Computed values

Within DFT (PBEsol), RhNi2Cu2 (I4/mmm) (fixed CoNi2Cu2 cell) is found to have a mean distance to the nearest neighbour of 2.420 Å and a mean distance from the Rh site to its 12 nearest neighbours of 2.544 Å.